DFT results

When Pt2Zr2Se7Te (space group P3m1) is calculated with DFT-LDA, the density of states within about 0.4 eV of the Fermi energy is 0.255 states/eV per atom. When a neutral silver-site vacancy (site 1 of 4) in AlAg2 (space group Cm) (36-atom host supercell) is calculated with r2SCAN meta-GGA, the average outward movement of the atoms coordinating the defect site is -0.050 Å and the maximum displacement of a host atom from its unrelaxed position is 0.082 Å. When a neutral calcium antisite on the lanthanum site in Ti2LaCaO6 (space group R32) (40-atom host supercell) is calculated with OFR2, the density of states within about 0.4 eV of the Fermi energy is 0.255 states/eV per atom. We ran HSE06 hybrid DFT on a neutral Sb vacancy (site 1 of 3) in Au5Sb3 (space group Pmm2) (32-atom cell) and found that its density of states within about 0.4 eV of the Fermi energy is 0.331 states/eV per atom. When a bismuth-for-sulfur substitution (site 2 of 3) in titanium trisulphide (space group P2_1/m) (1/24 substitution) is calculated with SCAN (remark: doubtful: it includes the strain energy of another functional's geometry), the ΔE_sub is 1.87 eV. When AlTe (space group Fm-3m) is calculated with HSEsol, the volume per atom is 23.9 A^3/atom. When CdBe2Se3(010) surface (space group Fdd2) (11.6 Å thick) is calculated with HLE17, the calculated direct band gap is 3.154 eV. When AlPt2Ba2(11-20) surface (space group R-3m) (6.5 Å thick) is calculated with GGA-PBEsol (remark: doubtful), the density of states within about 0.2 eV of the Fermi energy is 0.622 states/eV per atom. We ran HSE12s on Ag2SiS3(100) surface (space group Cmc2_1) (5.7 Å thick) (remark: doubtful: it includes the strain energy of another functional's geometry) and found that its γ_surf is 0.16 J m-2. When a neutral copper-site vacancy (10-fold site) in Cu6CaSb4 (space group P3) (33-atom cell, chemical potentials of the pure elements) is calculated with r2SCAN meta-GGA, the E_f is 0.18 eV. We ran r2SCAN meta-GGA on the (100) surface of Ni7GaP2 (space group I4/mmm) (3.6 Å film) and found that its avg. NN distance rNN is 2.220 Å, its separation of the film's two opposite outermost atomic planes is 2.107 Å and its minimum interatomic distance is 2.176 Å. When a lanthanum-for-vanadium substitution (site 3 of 3) in pentavanadium octasulfide (space group C2/m) (1/10 substitution) is calculated with HSE06 hybrid DFT (remark: doubtful: the cells may be in different spin or electronic states, so their differences needn't come from the stated change), the ΔE_sub is -2.80 eV.